Computed values

trigonal BaSnV₂O₈ [No. 164], with the lattice vectors of BaTiV₂O₈ | r2SCAN | incompressibility: 97 GPa
orthorhombic Ni₂Se₃ [No. 63], with the lattice vectors of Pd₂Se₃ | HSE06 | computed direct band gap: 1.521 eV | median photon energy hν for optical transitions: 3.495 eV
PdAg [P21/m], on the lattice of AuAg | PBEsol | transverse wave speed c_T in a polycrystalline solid: 1.777 km/s | θ_D from elastic constants: 232.1 K
K2TaNbO6 [Imm2] | PBEsol | atomic volume: 13 Å3/atom